| formula | symmetry | system | functional | result |
|---|---|---|---|---|
| monoclinic Zr2ZnAs | P21/m | - | r²SCAN | net magnetic moment μ 0.0 μB/atom |
| trigonal InGa3Se4 | P3m1 | - | r2SCAN+rVV10 | V/N 26 Å³ per atom |
| Mg4Cu | C2/m | - | r²SCAN | V/N 20 Å³ per atom |
| monoclinic Sr7Ag8Mg(AsO4)8 | Cm | - | HSE06 | net magnetic moment μ 0.0 μB/atom |
| tetragonal RbLaS4 | P4/nbm | - | an optimally tuned hybrid with spin-orbit coupling | calculated Eg 2.9 eV |
| spinel manganese chromite | - | - | r2SCAN, by a search for non-collinear orders | total magnetization from a noncollinear calculation 0.20 μB per formula unit |
| tetragonal Al2SbAs (110) surface | I-42d | - | band alignment in G0W0 (on r2SCAN's bands) | E_vac − E_VBM at the G0W0 level 6.00 eV; E_vac − E_CBM (G_0W_0) 3.88 eV; G0W0 hole injection barrier from InP at the lowest-energy surface 0.02 eV; G0W0 barrier min(Φe, Φh) for injection from InP 0.02 eV; electron injection barrier from InP at the most stable face (G0W0) 0.65 eV |
| trigonal SrZn4O5 | P3m1 | - | r2SCAN+rVV10 | net magnetic moment μ 0.0 μB/atom |
| rhombohedral Ba4PtO6 | R-3c | - | HSE06 | calculated smallest direct band-gap energy Eg,dir 3.56 eV; calculated E_gap with SO coupling 3.40 eV; density 7.29 g/cc; energy relative to competing phases -27 meV/atom |
| TlNi3O6 | C2/m | (001) surface | r²SCAN | r2SCAN-calculated oxygen adsorption energy ΔE_O 3.367 eV |
| monoclinic K2Dy4Cu4Se9 | C2/m | - | r²SCAN | density 6.22 g/cc; energy relative to competing phases 5 meV/atom |
| cubic Y12Ni6Ag | Im-3 | - | r²SCAN | max. atomic moment 0.18 Bohr magnetons; magnetic polarization J 0.09 T; magnitude of the spin polarisation P at the Fermi energy 19 % |
| α-silver gallium oxide | - | - | r²SCAN | ΔEf -1.4 eV per atom |
| Ti6HgBi | Pm-3 | - | r²SCAN | density 8.00 g/cc; energy relative to competing phases 16 meV/atom; cohesive energy (E_coh) 4.01 eV per atom; DOS at EF 1.17 per eV per atom |
| BaAg4As2 | P42/mnm | - | r²SCAN | shear modulus of elasticity 28 GPa; modulus of elasticity 74 GPa |
| Sm5Bi4Te | I4/m | - | r2SCAN+rVV10 | elongation of the Wulff shape 1; particle flatness (Wulff model) 1; mean specific surface energy of the Wulff polyhedron 0.66 J/m2; formation energy of a 5-nanometer particle -1.114 eV per atom; equilibrium morphology sphericity 0.81; contribution of {001} to the surface area of the equilibrium crystal shape (ECS) 33.4 % |